{"compound": "amorphous InGaZnO4", "system": "O atom (bonded to 2 In and 1 Zn; 3.20 Å from the defect) at interstitial H (charge +1; as a hydroxyl; nearest metals In at 2.5 Å, In at 2.7 Å, In at 2.7 Å, Ga at 2.7 Å and Ga at 2.8 Å)", "method": "HSE06 on r2SCAN geometries", "remark": "such values missed their lab check; a learned potential made the glass", "electric quadrupole coupling constant C_Q of the O-17 nucleus [MHz]": 6.40}